First-principles data

formula, functional, remark, result
Pt(001) on GeO2(110) (rutile structure), r2SCAN+rVV10, this method failed a lab check: a work of adhesion's change between two substrates, work of separation 1.36 J/m²; work of adhesion (at most twice the metal's surface energy) 1.36 J/m²; contact angle 117 degrees
"orthorhombic ScGe2(010) deposited on tetragonal Sr3Ti2O7(001), fit 2", r2SCAN+rVV10, this method failed a lab check: work of separation, work of separation 1.04 J/m²
tetragonal Mo5Si3(100) deposited on cubic CaSe(100), r2SCAN+rVV10, this method failed a lab check: work of separation, work of separation 1.53 J/m²
"tetragonal AlGaAs2(100) [zincblende (110)] deposited on tetragonal CuAlSe2(101), fit 3", r2SCAN+rVV10, -, work of separation 0.629 J/m²; shortest distance across 2.43 Å; interface dipole -0.272 eV
orthorhombic AlInN2(110) [wurtzite (10-10)] deposited on tetragonal MgF2(101), r2SCAN+rVV10, -, work of separation 0.768 J/m²; shortest distance across 1.83 Å; interface dipole -0.188 eV
rhombohedral KHoS2(0001) deposited on hexagonal MoTe2(0001), r2SCAN+rVV10, -, work of separation 0.212 J/m²; shortest distance across 3.46 Å; interface dipole -1.86 eV
bcc Cr(111) deposited on trigonal Tm2O2S(0001), r2SCAN+rVV10, this method failed a lab check: work of separation, work of separation 1.48 J/m²
"bcc Li(110) deposited on hexagonal Ti2InN(0001), fit 3", r2SCAN+rVV10, -, work of separation 2.11 J/m²; shortest distance across 2.77 Å; contact potential -1.63 eV
rhombohedral Y2C(0001) deposited on hexagonal PtSb(10-10), r2SCAN+rVV10, -, work of separation 2.30 J/m²; shortest distance across 2.83 Å; contact potential -0.680 eV
cubic PbTe(100) deposited on tetragonal Ba2OTe(001), r2SCAN+rVV10, -, work of separation 0.411 J/m²; shortest distance across 3.34 Å; interface dipole 0.820 eV
trigonal NiTe2(0001) deposited on orthorhombic FeSe2(001), r2SCAN+rVV10, this method failed a lab check: work of separation, work of separation 0.628 J/m²
tetragonal Pb2ZrTiO6(110) [perovskite (100)] deposited on cubic ZnSe(100), r2SCAN+rVV10, -, work of separation 1.08 J/m²; shortest distance across 1.89 Å